Simulation summary

* CdMoTa2 [#225]: LDA V/N 17.0 Å^3/atom